MnCo2Al3 (space group No. 123) by HSE06 => net moment 0.57 μB per atom
vanadium(III) fluoride (space group No. 221) by r²SCAN+rVV10 => net moment 0.50 μB per atom
GdTeSe2O (space group No. 129), [100]–[001] shear strain: +2.4% by HSE06 => net moment 1.40 μB per atom
CoPdAg2In (space group P3m1), +2.4% biaxial strain in the (0001) plane by TASK => net moment 0.45 μB per atom
CuV2O6 (space group P-1), +0.5% uniaxial strain along [001] by HSEsol => net moment 0.11 μB per atom
GdCuOSe (space group P4/nmm), +0.75% uniaxial strain along [100] by r²SCAN => net moment 1.75 μB per atom
Ba2VO4 (space group No. 139), (100) in-plane biaxial strain of +1% by HSE06 => net moment 0.14 μB per atom
VSeCl (space group No. 11) by rVV10 (remark: doubtful: the run may have ended in a false, metastable or unconverged electronic or spin state) => net moment 0.11 μB per atom
InFeB2O6 (space group No. 148) by DSH (remark: not the ground state) => net moment 0.50 μB per atom
CuCrO2 (space group Cmcm), -1.5% uniaxial strain along [100] by optPBE-vdW => net moment 0.00 μB per atom
CoGa2Se4 (space group No. 121), (001) in-plane biaxial strain of +0.75% by GGA-PBEsol => net moment 0.00 μB per atom
Co4MnNi3B4 (space group No. 38) by r²SCAN => net moment 0.71 μB per atom
SrFe2O6 (space group No. 162) by PBEsol0 (remark: not the ground state) => net moment 0.67 μB per atom
PdRuF6 (space group No. 148), (0001) in-plane biaxial strain of +0.5% by HSE06 => net moment 0.50 μB per atom
Li4IrO4 (space group C2/m) by HSE06 (remark: not the ground state) => net moment 0.33 μB per atom
VMoF6 (space group No. 148), +2.25% [11-20] uniaxial strain, lateral dimensions fixed by HSE06 => net moment 0.62 μB per atom